cubic V₁₂IrRh₃ [Fm3̄, No. 202] was studied in r2SCAN meta-GGA, where its mean density of states in a window of roughly ±0.4 eV centred on EF equals 0.826 states/eV per atom and its energy relative to the composition-weighted average of V₃Ir and V₃Rh in their Pm3̄n forms equals 0.218 meV per atom.

rhombohedral In₄BiSb₃S₈ [R3̄m, No. 166] was studied in AM05, where its mean density of states in a window of roughly ±0.4 eV centred on EF equals 0.171 states/eV per atom.

monoclinic Fe₃Co₆Ni₄Pd₂ [Cm, No. 8] was studied in DFT (PBEsol), where its mean density of states in a window of roughly ±0.4 eV centred on EF equals 1.198 states/eV per atom, its spin polarisation near the Fermi level equals -56.98 %, its highest spin moment of any atom equals 2.514 Bohr magnetons and its energy relative to the composition-weighted average of FeCo₂Ni₂ and FeCo₂Pd₂ in their R3m forms equals 9.286 meV per atom.

Cobalt incorporated on the nickel sublattice in tetragonal Ti₂NiB₂ [P4/mbm, No. 127] (1 out of 8) was studied in DFT (PBEsol), where its mean density of states in a window of roughly ±0.4 eV centred on EF equals 0.606 states/eV per atom.

GeSiC [P1] was studied in DFT-LDA, where its mean density of states in a window of roughly ±0.4 eV centred on EF equals 0.148 states/eV per atom.

Within HSE12s, tetragonal VMo₄Si₁₀ [I4/mmm, No. 139] is found to have a mean density of states in a window of roughly ±0.4 eV centred on EF of 0.159 states/eV per atom.

Within r2SCAN meta-GGA, Ta2Nb2W7Mo [P3m1] is found to have a mean density of states in a window of roughly ±0.4 eV centred on EF of 0.461 states/eV per atom.

Within WC, tetragonal Sr₂TiPd₃As₄ [P4̄m2, No. 115] is found to have a mean density of states in a window of roughly ±0.4 eV centred on EF of 0.474 states/eV per atom.

A neutral platinum-on-germanium antisite (site 3 of 3) in tetragonal Ca₂Pt₃AlGe₄ [P4̄m2, No. 115] (supercell of 30 atoms) was studied in r2SCAN+SOC, where its mean density of states in a window of roughly ±0.4 eV centred on EF equals 0.409 states/eV per atom.

Within HSE06+D3(BJ), monoclinic Nb₂W₂S₇Te [Cm, No. 8] is found to have a mean density of states in a window of roughly ±0.4 eV centred on EF of 0.351 states/eV per atom.

Within WC, MgYCo2Cu2 [Imm2] is found to have a mean density of states in a window of roughly ±0.4 eV centred on EF of 0.724 states/eV per atom, a spin polarisation near the Fermi level of -28.23 % and a highest spin moment of any atom of 1.010 Bohr magnetons.

orthorhombic Sr₂Au₅Al₅ [Pmmm, No. 47] was studied in TPSS, where its mean density of states in a window of roughly ±0.4 eV centred on EF equals 0.377 states/eV per atom.

Within DFT (PBEsol), tetragonal Sc₂Rh₅B₂Ge [P4/mbm, No. 127] is found to have a mean density of states in a window of roughly ±0.4 eV centred on EF of 0.268 states/eV per atom.

A neutral rhodium vacancy defect in tetragonal BaRhAl₆ [P4/mmm, No. 123] (supercell of 32 atoms) was studied in HSE06 hybrid DFT, where its mean density of states in a window of roughly ±0.4 eV centred on EF equals 0.294 states/eV per atom.

Within HSE06 hybrid DFT, a neutral beryllium vacancy defect (10-fold site) in tetragonal Be₁₂W [I4/mmm, No. 139] (supercell of 52 atoms) is found to have a mean density of states in a window of roughly ±0.4 eV centred on EF of 0.112 states/eV per atom.

Within rev-vdW-DF2, monoclinic NbSn₂PtTe₈ [P2/m, No. 10] is found to have a mean density of states in a window of roughly ±0.4 eV centred on EF of 0.613 states/eV per atom.